SevenNet-0 (machine-learned potential) run on HfZrSeS3O2, sheet (remark: doubtful: the cell and its end members may not have kept one structure) finished: mixing enthalpy ΔH_mix with respect to HfZrSeS5 and HfZrSeO5 in the same 2D structure = 171.5 meV atom⁻¹